With transition-state theory on r²SCAN+rVV10, we obtain for the reaction O-H* + Hf(MeCp)2Me(OMe) → O-Hf(MeCp)2Me* + MeOH (Hf(MeCp)2Me(OMe) = methoxo(methyl)bis(methylcyclopentadienyl)hafnium) at a full inhibitor layer of bis(dimethylamino)dimethylsilane (bound by SiMe2(NMe2)2 + H* → SiC4H12N* + C2H7N; 1.7 per nm²), less one molecule per cell, on amorphous HfO2 with 6.7 OH per nm² (1.19 nm² cell, gas at 10 Pa) (remark: not checked against measurements; a spectator ligand has slipped on or left its metal; one patch of a glass that a learned potential made; with estimated vibrations) a common logarithm of the rate coefficient for the reverse process (per second) at 250 °C of 9.8.

With r²SCAN ΔSCF on r²SCAN+rVV10 geometries, we obtain for an N atom (bonded to N and C, and to 2 Mo of the surface) of intact adsorbed benzotriazole on Mo(110) with one threefold-site O atom per two top-layer Mo atoms (2×1 periodicity) (adsorbed at a surface density of 0.89 × 10¹⁴ per cm²) (remark: not checked against measurements) a core-level N 1s binding-energy shift (relative to N bonded to N and C in gaseous benzotriazole, after adding the adsorbate-free surface's work function) of -0.46 eV, an initial-state part of the N 1s shift (relative to N bonded to N and C in gaseous benzotriazole, after adding the adsorbate-free surface's work function) of 2.89 eV and a final-state (screening) part of the N 1s shift (relative to N bonded to N and C in gaseous benzotriazole, after adding the adsorbate-free surface's work function) of -3.35 eV.

With rev-vdW-DF2//r²SCAN+rVV10, we obtain for the reaction CH3O3S* + H2 → MeSO3H + H* at a full inhibitor layer of methanesulfonic acid (bound by MeSO3H + OH* → CH3SO3* + H2O; 0.7 per nm²) on methylated amorphous SiO₂ with 2.8 Si-CH₃/nm² and 1.4 OH/nm² (model of SiOCH) (simulation cell cross-section 1.45 nm²) (remark: r2SCAN+rVV10 missed its lab check on layers' densities and losses; one patch of a glass that a learned potential made; the slab may have a lower form) an activation barrier from the adsorbed state of 1.70 eV, a TS energy relative to separated reactants of 1.60 eV, an energy change of reaction from isolated reactants to adsorbed products of 0.72 eV, a net reaction energy with reactants and products at infinite separation of 1.17 eV and an energy required to desorb the gaseous product of 0.46 eV.

With LDA on rescaled PBEsol geometries, we obtain for the (501) face of copper (Cu) (space group Fm3̄m) (vicinal to (100), no surface reconstruction) (remark: not checked against measurements) a work function of 4.8 eV. Experiment gives Cu (Fm-3m) a work function of 4.7 eV (approximate value, photoelectric).

Calculations on tricarbonyl(cycloheptatriene)molybdenum adsorbed on amorphous Al₂O₃ with 7.2 OH/nm² (10 Pa gas pressure, 1.11 nm² cell) with transition-state theory on HSE06-D3(BJ)//r²SCAN+rVV10 (remark: not checked against measurements; one patch of a glass that a learned potential made; the slab has a lower form) yield a log10 of the equilibrium fractional coverage of the molecular (non-dissociated) precursor state at 250 °C, ignoring its reactions of -4.3.

With rev-vdW-DF2, we obtain for NMe3 adsorbed on TiN(111), with a full layer of O in the places of the next N (molecularly adsorbed at 1.08 per nm²) (remark: an idealized termination; a bond of the surface opens) a shortest bond from adsorbate N to surface Ti of 2.14 Å.

Calculations on an O atom (neighbours Ga at 1.91 Å (which has 5 O), Zn at 1.92 Å (4 O), In at 2.09 Å (6 O), Zn at 2.43 Å (5 O)) in amorphous oxide with a metal composition of In:Ga:Zn = 1:1:2 (pristine, quenched model 3, 1 eV broadening, energies calibrated against the measured ZnO peak) with r²SCAN with a full core hole (remark: not checked against measurements; a learned potential made the glass) yield an O K-edge absorption cross section at the 1st of 4 peaks of 0.83 Mb, a cross section at the 2nd of 4 maxima in the O K-edge NEXAFS of 0.71 Mb, an O K-edge XANES peak cross-section (peak 3 of 4) of 0.97 Mb and an oxygen K-edge X-ray absorption cross section at peak 4 of 4 of 0.34 Mb.

Calculations on the (110) face of pentamolybdenum trisilicide (Mo₅Si₃) (space group I4/mcm) (outer planes as cut: Si/Mo2/Si2/Mo2 at depths of 0.0/0.1/1.1/2.1 Å, axes: 9.7 × 9.7 × 4.9 Å) with RPBE//rev-vdW-DF2 (remark: not checked against measurements) yield an E_surf (at mid-range chemical potentials) of 2.4 J m⁻².

Calculations on an Y dopant on a Mg site in magnesia (MgO) (net charge +1 per defect, number density 1 x 10^20/cm^3, scattering by free charge carriers excluded) with HSE06 (partly with r²SCAN force constants) + T-matrix and Boltzmann transport (remark: the same calculation in r2SCAN missed its lab check on dopants that give free carriers; the defect's scattering is probably a little low) yield a phonon thermal conductivity at 300 K with defect-induced force-constant changes but no mass difference of 46.1 W m-1 K-1.

Calculations on B₄VY (space group Pbam) (after r2SCAN structural relaxation, unit cell with c < a < b) with r²SCAN + Boltzmann transport with a constant mean free path (remark: this method missed its lab check; the bands' parts of the mean Hall coefficient nearly cancel, so unequal scattering could change even its sign; so anisotropic that a polycrystal's value can lie far from the mean) yield an ordinary low-field Hall coefficient R_H for B ∥ a at 295 K (negative for electrons) of -27.2 ×10⁻¹⁰ m³/C, an ordinary low-field Hall coefficient R_H for B ∥ b at 295 K (negative for electrons) of -20.3 ×10⁻¹⁰ m³/C, an ordinary Hall resistivity per unit field ρ_H/B at 295 K for weak B along c (negative for electron-like conduction) of 20.0 ×10⁻¹⁰ m³/C and an orientation-averaged normal Hall coefficient at 295 K (low field, negative for n-type conduction) of -9.18 ×10⁻¹⁰ m³/C.

With RPBE//rev-vdW-DF2, we obtain for the RuF₅ + B → RuF₄ + BF reaction with all species adsorbed on Ru(0001) (remark: this method puts whole depositions too far uphill) a reaction energy at infinite separation of the adsorbed species of -1.75 eV.

With r2SCAN, we obtain for an O atom (bonded to 1 In, 2 Ga and 1 Zn; 3.75 Å from the defect) at an O vacancy (charge +2; the missing O was bonded to 1 In, 1 Ga and 1 Zn; nearest metals In at 2.1 Å, Zn at 2.2 Å, Ga at 2.4 Å, Zn at 2.9 Å and Zn at 3.0 Å) in amorphous form of InGaZnO₄ (remark: not checked against measurements; a learned potential made the glass; without the cell's charged background, about 0.2 eV higher per unit of positive charge; with the core hole its sign may differ) an O 1s binding energy shift in the initial-state approximation, relative to the O mean in the pristine film of -0.14 eV and an initial-state O 1s core-level shift (CLS) from the same atom's binding energy in the pristine structure of 0.11 eV.

Calculations on the gas-phase dissociation NEt⁻ → CH3CHN⁻ + H (parent molecule: ethylnitrene) with ωB97M-V//ωB97X-D3(BJ) (remark: not checked against measurements) yield a ΔE_diss(0 K) of 0.92 eV.

With rev-vdW-DF2, we obtain for gaseous AlC12H27O3 in the saturated vapor over solid Al2(OtBu)6 (molecular crystal, space group P-1, 1 formula unit per primitive cell, hypothetical packing copied from the In analogue, an ordered model of a disordered crystal) (remark: this method missed its lab check on differences between like compounds; melting and decomposition are ignored; this method overstates metal-organics' vapor pressures, on average over tenfold; this functional's sublimation energies depend on the pseudopotentials) a vapour-phase mole fraction at the temperature where the vapour pressure reaches 1 Torr of 1.9e-08.

Calculations on the gas-phase fragmentation of Ti(SH) into atomic titanium and SH with ωB97M-V//ωB97X-D3(BJ) (remark: not checked against measurements; a ground state's spin is unsure) yield a dissociation energy at 0 K of 3.08 eV.

Calculations on a Cd dopant on an Al site in aluminum nitride (AlN) (total magnetic moment 1 μB for q = 0 and 0 μB for q = -1) with DD-r²SCAN + one-dimensional multiphonon theory with HSE06 coupling (remark: from an extrapolated curve; near or past the s-wave limit, so it only shows fast capture; such values missed their lab check badly, and real capture can be far faster) yield a direct MPE hole capture cross section at 300 K (initial charge -1) of 2.2e-15 cm².